First-principles data

SnLa2BaO6 (R3)
functional: r²SCAN+D3(BJ)
remark: doubtful: it includes the strain energy of another functional's geometry
formation energy per atom: -2.98 eV atom⁻¹

WSiC2 (P63mc)
functional: SevenNet-l3i5 (machine-learned potential)
lowest zone-centre optic mode frequency (negative when imaginary): 46.00 cm^-1

Au2BrI (P-421m), at 0.5 GPa
functional: r²SCAN+D3(BJ)
unit cell dimension a: 4.212 Å
c: 13.12 Å
crystallographic density Dx: 8.570 g cm⁻³
nearest-neighbor distance averaged over all atoms: 2.519 Å
shortest bond length from Au to its first coordination sphere: 2.488 Å
longest Au–X distance (X = first-shell neighbor): 2.613 Å

KHS (I4/m)
functional: HSE06
V/N: 21.3 A^3/atom

AlZr4C2As (P-6m2)
functional: r2SCAN
crystallographic density Dx: 6.007 g cm⁻³
nearest-neighbor distance averaged over all atoms: 2.473 Å
unit cell dimension a: 3.398 Å
c: 13.57 Å
mean distance between the aluminum site and the 12 closest atoms: 3.223 Å

HgGa2S2Se2 (C2), at 1 GPa
functional: PET-OMat-S (machine-learned potential)
V/N: 24.7 A^3/atom

ZrVBr6 (P-31m)
functional: HISS
theoretical band gap: 3.13 eV

GaPOSe2S (P1)
functional: r²SCAN+D3(BJ)
mean clamped-ion dielectric constant: 4.987
orientationally averaged refractive index in the long-wavelength limit: 2.233

CoC2N2S2 (C2/m), under 1 GPa
functional: r²SCAN+rVV10
remark: without LO-TO splitting
highest-frequency Γ mode without LO–TO splitting: 2178 cm^-1

AlGaCuIr (Cmme)
functional: PBEsol
V/N: 13.3 A^3/atom

Zn2GeSiAs4 (I-4)
functional: PBEsol
hole conductivity effective mass (directional harmonic mean): 0.112 m_0
Voigt–Reuss–Hill shear modulus: 42.20 GPa
VRH-averaged elastic modulus E: 105.8 GPa
elastic stiffness coefficient c11: 110.7 GPa
elastic stiffness coefficient c12: 51.63 GPa
elastic stiffness coefficient c13: 52.97 GPa

NbZrHf2N4 (Pmmm)
functional: PBEsol
Debye temperature from elastic constants: 564.9 K

TaNb5 (C2/m)
functional: r2SCAN
DOS near EF (about ±0.2 eV): 1.371 states/eV per atom

Ag2AlYSr2Se6 (Cm)
functional: AM05
remark: doubtful: it includes the strain energy of another functional's geometry
formation energy per atom: -1.29 eV atom⁻¹

MgTa2Zr (P4mm)
functional: PBEsol
lowest zone-centre optic mode frequency (negative when imaginary): 58.42 cm^-1

TiCrSe2 (P-31m)
functional: PBEsol+SOC
remark: doubtful
total magnetic moment per atom: 0.56 μB/atom

CaCd2Al2Se6 (P1), on the lattice of CaMg2Al2Se6
functional: PBEsol
remark: without LO-TO splitting
highest-frequency Γ mode without LO–TO splitting: 382 cm^-1

NiCoIn2Sb2 (R3m), +1% (10-10) biaxial strain, out-of-plane dimension fixed
functional: r2SCAN
lowest zone-centre optic mode frequency (negative when imaginary): 74.77 cm^-1

Sn4Ge7Si (P3m1)
functional: WC
remark: doubtful: it includes the strain energy of another functional's geometry
formation energy per atom: 0.10 eV atom⁻¹

AlCuMg2Se4 (I-42m), +3% (100) biaxial strain, out-of-plane dimension fixed
functional: HSE06
lowest zone-centre optic mode frequency (negative when imaginary): 68.61 cm^-1

AgYS2 (P-3m1), fixed YAgSe2 cell
functional: LDA
theoretical band gap: 1.39 eV

ordered GaP0.25Sb0.75 (Cm), -1.6% equibiaxial strain in (001)
functional: optB88-vdW
DOS near EF (about ±0.2 eV): 0.035 states/eV per atom

NbF4 (I4/mmm), uniaxial strain ε = +2% along [100]
functional: r²SCAN+rVV10
remark: without LO-TO splitting
highest-frequency Γ mode without LO–TO splitting: 644 cm^-1

Cu3Au-type Ir3Ta, under 4 GPa
functional: r2SCAN
lowest zone-centre optic mode frequency (negative when imaginary): 130.6 cm^-1

MnTa3 (P4/mmm)
functional: r2SCAN
V/N: 16.2 A^3/atom

SrGe2Cl6 (C2/m)
functional: rVV10
remark: doubtful
hole conductivity effective mass (directional harmonic mean): 2.114 m_0

AlPdTiLi (F-43m)
functional: PBEsol
hole conductivity effective mass (directional harmonic mean): 1.189 m_0
Voigt–Reuss–Hill shear modulus: 77.05 GPa
VRH-averaged elastic modulus E: 192.0 GPa
elastic stiffness coefficient c11: 184.2 GPa
elastic stiffness coefficient c12: 96.73 GPa

CuPt2Ir (Pmmm)
functional: LDA
formation energy per atom: 0.02 eV atom⁻¹

La3LuO6 (P3m1), +2.4% uniaxial strain along [0001]
functional: PBEsol
lowest zone-centre optic mode frequency (negative when imaginary): 54.35 cm^-1
mean clamped-ion dielectric constant: 4.817
orientationally averaged refractive index in the long-wavelength limit: 2.195
birefringence (ne − no): -0.038

NiGe (P213)
functional: HSE06
remark: without LO-TO splitting
highest-frequency Γ mode without LO–TO splitting: 252 cm^-1

ZrHf2Se2Te4 (P3m1), uniaxial strain ε = -1.6% along [11-20]
functional: HSE06+D3(BJ)
DOS near EF (about ±0.2 eV): 0.147 states/eV per atom
elastic strain energy: 1.808 meV per atom
uniaxial tensile stress (negative in compression): -1.228 GPa

NbVPt2 (P4/mmm)
functional: r2SCAN
crystallographic density Dx: 14.68 g cm⁻³
nearest-neighbor distance averaged over all atoms: 2.739 Å
unit cell dimension a: 3.874 Å
c: 4.026 Å
mean distance between the vanadium site and the 12 closest atoms: 2.775 Å